DFT results

formula; system; theory; lowest Wiberg bond order from In to the ligand's ring N; highest Wiberg bond order from In to the ligand's ring N; WBO(In–OH); min. In–O(aqua) Wiberg bond order (WBO); max Wiberg BO for In–aqua bonds
aqueous [In(C3H4N2)2(OH)(H2O)3]²⁺; "octahedral, singlet, ligand bound by 2 ring N, protonated at ring N ×2; ligand, in any protonation state: pyrazole"; ωB97M-V/SMD//B3LYP-D4 with no outer waters; 0.38; 0.40; 0.57; 0.25; 0.27